First-principles data

| formula | case | theory | remark | result |
|---|---|---|---|---|
| isolated Br⁰–Os⁰ atom pair | lowest-energy state found, with respect to the isolated atoms | scalar-relativistic LDA | not checked against measurements | interaction energy at a separation of 0.8 Å 545.5 eV; interaction energy at a separation of 0.9 Å 335.3 eV; interaction energy at a separation of 1 Å 208.4 eV |
| an isolated pair of neutral Ti and Sr atoms | lowest electronic state found, relative to the separate atoms | scalar-relativistic CCSD(T) | not checked against measurements | interaction energy at a separation of 1.5 Å 18.17 eV; interaction energy at a separation of 1.6 Å 12.53 eV; interaction energy at a separation of 1.8 Å 6.273 eV; interaction energy at a separation of 2 Å 3.373 eV; interaction energy at a separation of 2.6 Å 0.986 eV |
| isolated P⁰–Ba⁰ atom pair | lowest-energy state found, with respect to the isolated atoms | scalar-relativistic CCSD(T) | not checked against measurements; less sure, as one determinant describes the pair poorly | interaction energy at a separation of 1.6 Å 15.38 eV |
| isolated V⁰–Rb⁰ atom pair | lowest-energy state found, with respect to the isolated atoms | scalar-relativistic PBE0 | not checked against measurements | interaction energy at a separation of 1.2 Å 55.05 eV; interaction energy at a separation of 1.3 Å 36.84 eV; interaction energy at a separation of 1.4 Å 24.79 eV; interaction energy at a separation of 1.5 Å 16.69 eV; interaction energy at a separation of 1.6 Å 11.21 eV; interaction energy at a separation of 1.8 Å 5.086 eV |